DFT results

r²SCAN+rVV10 run on Ir(111)-(2×2) with 0.25 ML of O in fcc sites, surface Ir atom (bonded to 9 Ir, and to Br of the adsorbate; 1.2 Å below the adsorbate-free surface's top heavy atom; one of 4 alike) beside reacted SiBr4 (split into Br2Si (on Ir and O) and 2 × Br (on Ir)), adsorbate coverage of 0.98 per nm² (remark: other products may be lower) finished: minimum bond distance r_min(Ir–Ir) = 2.65 angstrom, length of the longest iridium–iridium bond = 2.78 angstrom, Ir–Br bond length to the adsorbate = 2.62 angstrom